Simulation summary

Within PET-OMAD-S (machine-learned potential), Ti5Si (Cmmm) is found to have an average volume per atom of 16 Å³/atom.
A two-dimensional structure of BiSc2SbTe6 (Cm) (1 ML) was studied in HSE06+D3, where its calculated Eg (direct) equals 1.645 eV.
Within SevenNet-0 (machine-learned potential), LaInAl (Pnma) is found to have a formation energy of -0.5 eV/atom.
Within r2SCAN, the (11-20) surface of ScZrP2 (R-3m) (7.4 Å film) (remark: doubtful) is found to have a N(E) within ~0.2 eV of EF of 0.476 states/eV per atom.
CaSrBa2Te4 (P2/m) was studied in HSE06, where its mh* (harmonic average over directions) equals 0.405 m₀.
Within WC, a thin film exposing the (010) face of CuY2Te (ca. 11 Å thick, in the ordered crystal's own setting, outermost Te sites occupied by S) is found to have a N(E) within ~0.2 eV of EF of 0.748 states/eV per atom.
The (010) surface of MgPb2SSe2 (Imm2) (11.8 Å film) was studied in r2SCAN, where its ionization potential (IP) equals 4.4 eV.
Within HISS, Pt_{Ga}^0 (8-fold site) in Ga3Pt4ScLa2 (P-4m2) (30-site supercell) is found to have a N(E) within ~0.4 eV of EF of 0.511 states/eV per atom.
Al (P31m) was studied in MVS (remark: doubtful), where its N(E) within ~0.4 eV of EF equals 0.413 states/eV per atom.
Within rVV10, PtVS2Se2 (C2/m) is found to have a calculated band-gap energy of 0.0 eV.
Within SevenNet-l3i5 (machine-learned potential), FeW2B2 (P4/mbm) is found to have a formation energy of -0.4 eV/atom.
Ge_{Al}^0 in AlV6Ge (Pm-3) (32-site supercell) was studied in r2SCAN, where its N(E) within ~0.4 eV of EF equals 1.184 states/eV per atom, its near-EF spin polarization equals -16.71 %, its net μ_spin per cell equals 8.225 Bohr magnetons and its maximum spin magnetic moment on a single atom equals 0.282 Bohr magnetons.
Within r²SCAN+rVV10, a neutral Fe vacancy (site 1 of 5) in Fe7Co (Pmmm) (32-atom cell) is found to have a N(E) within ~0.4 eV of EF of 0.559 states/eV per atom, a near-EF spin polarization of -52.76 % and a maximum spin magnetic moment on a single atom of 2.969 Bohr magnetons.
A (010) slab of ZnCd3Se3Te (Cm) (film thickness 8.6 Å) was studied in HSE06, where its calculated Eg (direct) equals 2.420 eV.
PdHf6Sb (Pm-3) was studied in PBEsol, where its average volume per atom equals 20 Å³/atom.
Within HSE06, the (100) surface of ScGaAl (Pnma) (9.9 Å film) is found to have a WF of 2.7 eV.